Computed values

With DFT (r2SCAN), we obtain for LaTiAlGe2 in I-4m2 (remark: doubtful: the average over energy may be far from the value at the Fermi level itself, and can even change the other way) a density of states within about 0.2 eV of the Fermi level of 0.654 states/eV per atom. With DFT (r2SCAN), we obtain for CaIrCoSi2 in I-4m2 a density of states within about 0.2 eV of the Fermi level of 0.303 states/eV per atom. Calculations on LaAuSb in P6_3mc with MACE-MPA-0 (machine-learned potential) yield a bulk modulus of 51 GPa. Calculations on Sc2RuIn in P4/mmm (at a pressure of 4.5 GPa) with WC yield a calculated band gap of 0.0 eV.